First-principles data

With r2SCAN+rVV10, we obtain for a free-standing (111) film of 8 cation layers cut from polar orthorhombic (Pca21) HfO2 (polar axis c, bare) (remark: not checked against measurements) a layer-resolved ECoN, cation layer 7 from the positive (P+) polar surface of 6.7 and a layer-resolved ECoN, cation layer 8 from the positive (P+) polar surface of 5.7.